Calculated properties

Formula	Space group	Case	Functional	Result
Ti5Ni4Al	P4/mmm, No. 123	-	BLYP	near-Fermi-level density of states (DOS, window half-width ≈ 0.2 eV) 1.216 states/eV per atom
Mn2Pd4InAs	R-3m	-	DFT (PBEsol)	near-Fermi-level density of states (DOS, window half-width ≈ 0.2 eV) 0.460 states/eV per atom; spin polarization around the Fermi energy -23.24 %; Hill-averaged shear modulus G_H 28.54 GPa; Young's modulus (Voigt–Reuss–Hill average) 80.55 GPa; single-crystal elastic constant C11 216.2 GPa; single-crystal elastic constant C12 134.1 GPa
SnGeP2	I-42d, No. 122	-	r²SCAN-L	near-Fermi-level density of states (DOS, window half-width ≈ 0.2 eV) 0.184 states/eV per atom
scandium monotelluride	P63/mmc, No. 194	biaxial ε_∥ = -0.75%, (10-10) plane	optB88-vdW	near-Fermi-level density of states (DOS, window half-width ≈ 0.2 eV) 0.621 states/eV per atom; energy relative to the unstrained structure 0.824 meV per atom; ⟨σ_∥⟩ (tension positive) -0.772 GPa